Computed values

Compound  Symmetry  Case  Theory  IP [eV]
La2YIn3Te6  C2/m  (010) surface, 13.3 Å film  BEEF-vdW  4.03
In2Se (11-20) surface  P-3m1  8.1 Å slab  HSE06  4.01
As2B4PSb (010) surface  Cm  8.5 Å slab  TPSS  5.22
Br6IrNaRb2 (11-20) surface  P-3m1  11.0 Å slab  MS0  5.35